DFT results

Compound	Symmetry	Method	Result	expt.
cubic Cs3FO4Se	No. 215	HSE	ρ 4.114 g/cm³; mean nearest-neighbour (NN) spacing 2.267 Å; cell parameter a 6.094 Å; average nearest-neighbor distance at the 4-coordinate Se site 1.642 Å	-
trigonal O2Ta	No. 164	rVV10	ρ 9.188 g/cm³; mean nearest-neighbour (NN) spacing 2.101 Å; cell parameter a 3.091 Å; c lattice constant 4.651 Å; average nearest-neighbor distance at the 3-coordinate O site 2.101 Å	O2Ta (tetragonal, P42/mnm): density = 10 g/cm³ (298 K)